Calculated properties

compound; space group; functional; result
hexagonal Ge1 Mg2; P-62m; r²SCAN; "PDOS(E_F) of germanium 4s orbitals per eV per atom of Ge 0.007; PDOS(E_F) of germanium 4p orbitals per eV per atom of Ge 0.23"
tetragonal Fe2 Pd1 Pt9; P4/mmm; r²SCAN; "PDOS(E_F) of iron 3d orbitals per eV per atom of Fe 0.37; PDOS(E_F) of palladium 4d orbitals per eV per atom of Pd 0.63; PDOS(E_F) of platinum 5d orbitals per eV per atom of Pt 0.73"
hexagonal As2 Co1 Ta6; P-62m; r²SCAN; "5d orbital population per Ta atom (occupied states) 4.1; centre of gravity of the occupied Ta 5d states with respect to the Fermi energy -2.90 eV; 3d orbital population per Co atom (occupied states) 7.8; centre of gravity of the occupied Co 3d states with respect to the Fermi energy -2.80 eV; 4s orbital population per As atom (occupied states) 1.4; centre of gravity of the occupied As 4s states with respect to the Fermi energy -13.17 eV"
tetragonal As1 Sb1 U1; P4/nmm; r²SCAN; E_form -0.78 eV atom⁻¹
tetragonal Ga2 Hf2 W1; P4/mbm; r²SCAN; E_form -0.40 eV atom⁻¹
triclinic Bi6 Fe4 O24 Zn3; P-1; r2SCAN+U; "electron effective mass for density of states calculations 0.30 mₑ; 300 K effective density of conduction-band states N_C 4.1e+18 cm⁻³; separation between the lowest conduction band and the next one of the same spin 1.05 eV; hole mass 9.2 mₑ; DOS effective mass m*_DOS (holes) 7.9 mₑ; valence band effective density of states N_v at room temperature 5.6e+20 cm⁻³"
triclinic O12 Sb4 V1; P1; r2SCAN+U; "opposite-spin valence band edge below the VBM 0.45 eV; energy of the other spin channel's band edge above the conduction band minimum 0.07 eV"
tetragonal B2 Fe1 Ir5 Sc2; P4/mbm; r²SCAN; "CIELAB lightness L* 78; CIELAB a* (+ red, − green) -1; CIE b* 2; CIELAB chroma C* 2"
tetragonal Hf2 Pt2 Sc1; P4/mbm; r²SCAN; "⟨V_Bader⟩(Sc) 13.6 Å^3; ⟨V_Bader⟩(Hf) 14.9 Å^3; ⟨V_Bader⟩(Pt) 27.0 Å^3"
monoclinic C16H14Ag2CuN6; C2/c; r2SCAN+rVV10; "formation energy relative to the convex hull 278 meV per atom; cohesion energy 4.91 eV atom⁻¹; D_calc 2.11 g cm⁻³"
tetragonal Al1 Ni6 Pd1; P4/mmm; r²SCAN; "ρλ product along the least favorable axis 10.6 ×10⁻¹⁶ Ω m²; degree of spin polarization of the current 52 %"
orthorhombic Ga3 Nb12 Zn1; Pmmm; r²SCAN; "width of the hyperbolic region 0.00 eV; mean imaginary dielectric constant ε₂ due to interband transitions at wavelengths of 800 to 2500 nm 48"